Computed values

[rev-vdW-DF2//r2SCAN+rVV10] clean W(110) surface, reaction Mo(CO)6 → Mo(CO)5* + CO* at a full inhibitor layer of 1-octanethiol (bound by OctSH → C8H17S* + ½ H2; 6.1 per nm²), 1.48 nm² supercell (remark: not checked against measurements; the inhibitors move aside, over an unknown barrier; the top may be a constrained point on the way into the layer): transition-state energy relative to the separated reactants = 5.17 eV, transition-state destabilization by the inhibitor (positive if raised), inhibited minus uninhibited surface at their respective best sites = 10.01 eV
[r2SCAN+rVV10] amorphous HfO2 with 6.7 OH per nm², reaction C8H11O3Si* + H* → C8H12O3Si at a full inhibitor layer of trimethoxy(phenyl)silane (bound by SiPh(OMe)3 + H* → SiC8H11O2* + CH4O; 2.5 per nm²), 1.19 nm² cell (remark: this method missed its lab check on layers' densities and losses; an unconfirmed saddle; one patch of a glass that a learned potential made): energy barrier = 1.23 eV
[transition-state theory on r2SCAN+rVV10] bare Ru(0001), reaction [C4H10O3Si]* + Ru(tmm)(CO)3 → [C4H10O3Si]Ru(tmm)(CO)2* + CO (Ru(tmm)(CO)3 = tricarbonyl(trimethylenemethane)ruthenium) at a full inhibitor layer of butyltrihydroxysilane (bound by Si(nBu)(OH)3 → SiC4H11O3* + ½ H2; 5.1 per nm²), less one molecule per cell,, 1.57 nm² cell, gas at 10 Pa (remark: not checked against measurements; the reference layer relaxed to a lower form; with estimated vibrations): lg(A/s⁻¹) for the forward reaction of the adsorbed reactant, T = 250 °C = 12.5, common logarithm of the forward reaction rate coefficient (per second, from the adsorbed state) at 250 °C = -6.6
[transition-state theory on HSE06-D3(BJ)//r2SCAN+rVV10] wurtzite CoO(0001) with 5.7 bridging OH per nm² (a model of cobalt's native oxide), tricarbonyl(trimethylenemethane)ruthenium adsorbed on a full inhibitor layer of ethanol (bound by EtOH + OH* → C2H5O* + H2O; 5.7 per nm²), less one molecule per cell,, 1.40 nm² cell, gas at 10 Pa (remark: not checked against measurements; with estimated vibrations): log10(θ) at adsorption-desorption equilibrium for the intact molecule, 250 °C, reactions ignored = -10.5
[transition-state theory on optB88-vdW//r2SCAN+rVV10] bare Cu(100), tetrakis(dimethylamido)hafnium adsorbed on a full inhibitor layer of aniline (bound by aniline → C6H6N* + ½ H2; 3.9 per nm²), less one molecule per cell,, 1.01 nm² cell, gas at 10 Pa (remark: not checked against measurements; with estimated vibrations): log10(θ) at adsorption-desorption equilibrium for the intact molecule, 250 °C, reactions ignored = -3.3
[transition-state theory on optB88-vdW//r2SCAN+rVV10] clean Co(0001) surface, reaction C2H5O* + H2O → EtOH + OH* at a full inhibitor layer of ethanol (bound by EtOH → C2H5O* + ½ H2; 5.4 per nm²), in-plane cell area 1.47 nm², pressure of the gas 10 Pa (remark: r2SCAN+rVV10 missed its lab check on layers' densities and losses; the top comes before the co-reactant splits): log10 of the back-reaction rate constant in s⁻¹ at 250 °C = 11.5, log10 γ (γ = reaction probability per collision) at 250 °C = -6.5
[transition-state theory on r2SCAN+rVV10] TiN(100) (clean surface), reaction Mo(cht)(CO)3 → C10H7MoO3* + H* (by C-H scission, on the surface's metal atoms; Mo(cht)(CO)3 = tricarbonyl(cycloheptatriene)molybdenum) at a full inhibitor layer of pyridine (bound by pyridine → C5H4N* + ½ H2; 4.5 per nm²), less one molecule per cell,, in-plane cell area 1.78 nm², pressure of the gas 10 Pa (remark: not checked against measurements; its electronic state is in doubt; with estimated vibrations): lg(A/s⁻¹) for the forward reaction of the adsorbed reactant, T = 250 °C = 10.8, common logarithm of the forward reaction rate coefficient (per second, from the adsorbed state) at 250 °C = -10.4
[ωB97M-V//r2SCAN+rVV10] amorphous WO3 with 4.1 OH per nm² (a model of tungsten's native oxide), carrying the product of O-H* + MoO2Br2 → O-MoO2Br* + HBr, reaction MoO2Br* + H2 → MoHO2* + HBr, 1.46 nm² cell (remark: not checked against measurements; one patch of a glass that a learned potential made): activation barrier from the adsorbed state = 1.09 eV, transition-state energy relative to the separated reactants = 0.97 eV, reaction energy with the products still adsorbed, referenced to the separated reactants = 0.66 eV, E(separated products) − E(separated reactants) = 1.05 eV, ΔE_des (gaseous product) = 0.40 eV
[transition-state theory on HSE06-D3(BJ)//r2SCAN+rVV10] amorphous SiO2 with 4.1 OH/nm², reaction [C8H17O3P]H* + Hf(NMe2)4 → [C8H17O3P]Hf(NMe2)3* + HNMe2 (Hf(NMe2)4 = tetrakis(dimethylamido)hafnium) at a full inhibitor layer of octylphosphonic acid (bound by OctPO3H2 + OH* → PC8H18O3* + H2O; 4.1 per nm²), in-plane cell area 1.45 nm², pressure of the gas 10 Pa (remark: not checked against measurements; one patch of a glass that a learned potential made; the slab has a lower form; with estimated vibrations): Ea(from adsorbed state, 250 °C) in the Arrhenius rate law = 2.18 eV, common logarithm of the forward reaction rate coefficient (per second, from the adsorbed state) at 250 °C = -11.1, log10 γ (γ = reaction probability per collision) at 250 °C = -24.3
[r2SCAN+rVV10] θ-phase TaN(0001) capped by one monolayer of NH in the next N positions, reaction N-H* + Hf(NMe2)4 → N-Hf(NMe2)3* + HNMe2 (Hf(NMe2)4 = tetrakis(dimethylamido)hafnium), 0.89 nm² supercell (remark: this method missed its lab check on barriers; crowded by its periodic images; its electronic state is in doubt): transition-state energy relative to the separated reactants = -0.31 eV
[transition-state theory on optB88-vdW//r2SCAN+rVV10] a-Al2O3 at 7.2 OH nm⁻² with surface-bound O-Ru(EtCp)* from the Ru(EtCp)(pyrrolyl) + O-H* ligand-exchange step with pyrrole elimination, reaction Ru(EtCp)* + H2 → RuH(EtCp)* + H* (with that H on an atom that held the fragment), in-plane cell area 1.11 nm², pressure of the gas 10 Pa (remark: not checked against measurements; one patch of a glass that a learned potential made; the precursor's own reaction is doubtful; the reference surface relaxed to a lower form; the slab has a lower form): Ea(from adsorbed state, 250 °C) in the Arrhenius rate law = 0.96 eV, common logarithm of the forward reaction rate coefficient (per second, from the adsorbed state) at 250 °C = 3.9, log10 of the forward rate per site in s⁻¹ at 250 °C, ignoring the reverse reaction = -6.1
[transition-state theory on r2SCAN+rVV10] amorphous Si3N4 with 4.3 NH2 and 4.3 NH per nm², bis(ethylcyclopentadienyl)ruthenium adsorbed on a full inhibitor layer of 1,2-ethanedithiol (bound by ethanedithiol + NH2* → C2H5S2* + NH3; 3.4 per nm²), 1.16 nm² cell, gas at 10 Pa (remark: not checked against measurements; crowded by its periodic images; one patch of a glass that a learned potential made; the reference layer relaxed to a lower form; the slab has a lower form; with estimated vibrations): log10(θ) at adsorption-desorption equilibrium for the intact molecule, 250 °C, reactions ignored = -7.8
[transition-state theory on HSE06-D3(BJ)//r2SCAN+rVV10] Si0.5Ge0.5(100)-2×1 surface with one hydrogen atom bonded to each end of every dimer, MoF6 adsorbed, in-plane cell area 1.22 nm², pressure of the gas 10 Pa (remark: not checked against measurements; an electron probably moves on adsorption; its electronic state is in doubt; one random arrangement of the alloy): log10(θ) at adsorption-desorption equilibrium for the intact molecule, 250 °C, reactions ignored = -5.9
[r2SCAN+rVV10] disordered RuO2 layer on Ru(0001), with 3.8 OH per nm² (a model of ruthenium's native oxide), dicarbonyl(cyclopentadienyl)(ethyl)ruthenium adsorbed, 1.57 nm² cell (remark: not checked against measurements; one patch of a glass that a learned potential made): energy of molecular adsorption, with negative values meaning bound = -1.13 eV
[transition-state theory on optB88-vdW//r2SCAN+rVV10] amorphous TiO2 at 4.1 OH·nm⁻² bearing the O-MoH(C5H5)2* species left when Cp2MoH2 reacts with O-H* and gives off H2, reaction MoH(C5H5)2* + H2 → MoH2(C5H5)* + CpH, in-plane cell area 1.46 nm², pressure of the gas 10 Pa (remark: not checked against measurements; a lower path may exist; one patch of a glass that a learned potential made; the adsorbed and transition states count from slightly different forms of the surface; the reference surface relaxed to a lower form; the surface rearranged as it relaxed; with estimated vibrations): log10 of the site-normalized net reaction rate in s⁻¹ at 150 °C, with competing channels neglected = -16.3, log10 of the site-normalized net reaction rate in s⁻¹ at 250 °C, with competing channels neglected = -12.7, log10 of the site-normalized net reaction rate in s⁻¹ at 350 °C, with competing channels neglected = -10.3, log10 of the site-normalized net reaction rate in s⁻¹ at 450 °C, with competing channels neglected = -8.5
[transition-state theory on rev-vdW-DF2//r2SCAN+rVV10] clean Mo(110) surface, Mo(CO)6 adsorbed on a full inhibitor layer of octylphosphonic acid (bound by OctPO3H2 → PC8H18O3* + ½ H2; 5.9 per nm²), in-plane cell area 1.54 nm², pressure of the gas 10 Pa (remark: not checked against measurements; with estimated vibrations): log10(θ) at adsorption-desorption equilibrium for the intact molecule, 250 °C, reactions ignored = -10.4